Calculated properties

At the ωB97X-D3(BJ) level, gaseous MnCp(CO)2(NH3) (name: amminedicarbonyl(cyclopentadienyl)manganese) shows a Cp(centroid)–Mn–N of 121 deg.